Calculated properties

| formula | symmetry | system | method | remark | result |
|---|---|---|---|---|---|
| gaseous SiClI | - | name: chloroiodosilylene | ωB97M-V//ωB97X-D3(BJ) | - | Si 3p share of the extra electron's orbital in the relaxed anion 83 %; I 5p share of the extra electron's orbital in the relaxed anion 8 %; Cl 3p share of the extra electron's orbital in the relaxed anion 7 %; root-mean-square radius of the extra electron's orbital in the relaxed anion 2.0 Å |
| the bcc W(110) / about 10 Å of melt-quenched W2B / bcc W(110) junction | - | mean of 3 small samples, listed from the bottom up, close-packed rows parallel | r2SCAN | this method missed its lab check; a learned potential made the glass; the film has reacted with the leads; it has moments that may be an artifact | rigid work of separation (at the weakest rigid cut) 6.41 J/m²; relaxed work of separation (at the weakest rigid cut) 5.29 J/m² |
| the reaction Rh(MeCp)(chd)(g) + 6 N2H4(g) → Rh(s) + 12 HCN(g) + 27/2 H2(g) | - | chd: 1,3-cyclohexadiene | r2SCAN+rVV10//rev-vdW-DF2 | this method missed its lab check, putting depositions too far uphill | electronic reaction energy 16.05 eV; reaction free energy with each gas at 1 bar (200 °C) -0.19 eV; reaction free energy with each gas at 1 bar (300 °C) -2.80 eV; reaction free energy with each gas at 1 bar (400 °C) -5.44 eV |
| MgAl$_2$O$_4$ (amorphous) | - | reaction Mg-O + H2O → Mg-OH + H-O of one molecule with one Mg-O bond, at one 2.14 Å bond picked for a low product, with the attacked Mg bonded to 5 O, and the leaving O to 2 Al and 2 Mg at angles of 106°, 116° and 130° to the bond | PBE0-D3(BJ) on r2SCAN+rVV10 geometries | barely checked against measurements; a learned potential made the glass; other bonds change too; probably about 0.2 eV too low, to judge by coupled cluster on molecules; the search is unsure in glasses with a metal; includes a lasting rearrangement of the glass | transition-state energy (relative to the free gas and the empty glass) 0.17 eV |
| gas-phase reaction Cd(OEt)2 → Cd(OEt) + OEt | - | - | a collision-limit estimate on ωB97M-V//PBE0-D3(BJ) | not checked against measurements | log10 of an upper bound on the high-pressure rate constant in s⁻¹ (200 °C) -10.9; log10 of an upper bound on the high-pressure rate constant in s⁻¹ (300 °C) -5.4; log10 of an upper bound on the high-pressure rate constant in s⁻¹ (400 °C) -1.6 |
| the reaction cyclo[CCHCHCHCHCHCHCH]* → CHCHCHCHCCHCHCH* on Al-terminated θ-CuAl2(001) | - | - | harmonic transition-state theory on optB88-vdW//rev-vdW-DF2 | the same calculation in rev-vdW-DF2 missed its lab check on barriers; the surface itself rearranges | log10 of the forward rate constant in s⁻¹ (200 °C) 1.8; log10 of the forward rate constant in s⁻¹ (300 °C) 3.7; log10 of the forward rate constant in s⁻¹ (400 °C) 5.0; log10 of the backward rate constant in s⁻¹ (300 °C) 0.5 |
| 2H-WSe2 | P63/mmc | Cl on Se's site next to Cl on Se's site, 2H polytype, at the measured lattice, charge 0 | r2SCAN | - | Bader charge of W (mean over 3 atoms 1.7 Å from the defect's centre) 1.08 e; Bader charge of Se (mean over 11 atoms 3.6 Å from the defect's centre) -0.53 e; Bader charge of W (mean over 3 atoms 3.8 Å from the defect's centre) 1.09 e |
| quartz (O$_2$Si) | P3$_2$21, trigonal | Mg–B complex (Mg$_{\mathrm{Si}}$–B$_{\mathrm{Si}}$), charge 0, spin 1/2, about C1 symmetry, nucleus: Si with 4 O at 1.59 to 1.72 Å, 2.43 Å from the atom with the most spin | PBEsol on HSE06 geometries | - | net spin on the atom (in its Voronoi cell) 0.004 electrons |